First-principles data

Task: estimate the r2SCAN+rVV10 result for YInTe2 [R3m].
Answer: shear modulus 18.5 GPa, Young's modulus 46.8 GPa, Poisson ratio 0.27, density 5.66 g/cm³, hydrostatic bulk modulus 33.1 GPa and universal anisotropy index 0.15

Q: What does r²SCAN give for Rh2InP [Pmmn]?
A: The shear modulus is 67.5 GPa, the Young's modulus is 177 GPa, the Poisson ratio is 0.31, the density is 8.93 g/cm³, the hydrostatic bulk modulus is 158 GPa and the universal anisotropy index is 0.57.

Task: estimate the r²SCAN result for Sc4Ru5Sn [P4/mmm].
Answer: shear modulus 72.3 GPa, Young's modulus 189 GPa, Poisson ratio 0.30, density 8.18 g/cm³, hydrostatic bulk modulus 161 GPa and universal anisotropy index 0.31

Task: estimate the r²SCAN result for GdRu2B2 [Fddd].
Answer: shear modulus 59.0 GPa, Young's modulus 160 GPa, Poisson ratio 0.36, density 8.78 g/cm³, hydrostatic bulk modulus 188 GPa and universal anisotropy index 0.91

Task: estimate the r²SCAN result for VCoAl2 [P4/mmm].
Answer: shear modulus 104 GPa, Young's modulus 256 GPa, Poisson ratio 0.23, density 5.35 g/cm³, hydrostatic bulk modulus 158 GPa and universal anisotropy index 0.92

Task: estimate the r²SCAN result for MgRhP [P-62m].
Answer: shear modulus 69.7 GPa, Young's modulus 181 GPa, Poisson ratio 0.30, density 6.02 g/cm³, hydrostatic bulk modulus 150 GPa and universal anisotropy index 0.34

Task: estimate the r²SCAN result for Sc4CuAg2Al [R-3m].
Answer: shear modulus 36.4 GPa, Young's modulus 96.1 GPa, Poisson ratio 0.32, density 5.27 g/cm³, hydrostatic bulk modulus 88.7 GPa and universal anisotropy index 1.3

Q: What does r²SCAN give for Zr5AgSb3 [P63/mcm]?
A: The shear modulus is 64.9 GPa, the Young's modulus is 165 GPa, the Poisson ratio is 0.27, the density is 7.99 g/cm³, the hydrostatic bulk modulus is 121 GPa and the universal anisotropy index is 0.25.